DFT results

crystal  symmetry  method  modulus of rigidity (Hill average) [GPa]  polycrystalline Young's modulus (Hill) [GPa]  frequency of the highest optical mode at Γ in the computed cell [1/cm]  energy relative to the composition-weighted average of Ca2OsO6 and Ba2OsO6 in their P-3 forms [meV atom⁻¹]  ν_VRH  v_L (polycrystal) [km/s]
BaCaOsO6  P3  DFT (PBEsol)  36.87  95.65  794.1  35.02  0.297  4.394